DFT results

Compound & Symmetry & Case & Method & Remark & Result \\
\hline
cesium tetrabromogallate (CsGaBr$_4$) & Pnma, #62 & (001) surface plane, film 10.0 angstroms in thickness & r²SCAN & - & CBM depth below vacuum 3.25 eV \\
RuAgBi$_2$O$_6$ & R3, #146 & neutral F at an interstitial site (F$_\text{i}$), pure-element reservoirs, 30-atom supercell & HSE & doubtful: it includes the strain energy of another functional's geometry & defect formation enthalpy ΔH$_f$ -0.39 eV \\
ordered Sn$_{0.25}$Ge$_{0.375}$Si$_{0.375}$ & Amm2, #38 & Al at the Sn position (AlSn), 1 of 8 replaced & DFT-LDA & doubtful: it includes the strain energy of another functional's geometry & ΔE$_{sub}$ 0.16 eV \\
ordered AmAs$_{0.75}$P$_{0.25}$ & Pm-3m, #221 & - & GGA-PBEsol & - & DOS within ~0.4 eV of E$_F$ 2.214 states/eV per atom; spin polarization around the Fermi energy 94.28 %; shear modulus (VRH average) 46.05 GPa; E$_{Hill}$ 115.1 GPa; highest spin moment of any atom 5.826 μB; ΔE$_{mix}$ vs. Fm-3m AmP and Fm-3m AmAs 9.532 meV/atom \\
Y$_5$PtZn$_4$ & P4/mmm, #123 & (110) surface plane, film 10.0 angstroms in thickness & GGA-PBEsol & - & DOS within ~0.2 eV of E$_F$ 0.924 states/eV per atom \\
Y$_2$Cu$_3$Al$_2$ & C2/m, #12 & - & GGA-PBEsol & - & atomic volume 17.7 Å3/atom \\
SrAg3Al2 & Cmcm & - & GGA-PBEsol & - & DOS within ~0.4 eV of E$_F$ 0.393 states/eV per atom \\
WRu$_2$Si & P4/mmm, #123 & (110) surface plane, film 6.0 angstroms in thickness & MACE-MPA-0 (machine-learned potential) & - & surface energy per unit area 2.56 J/m² \\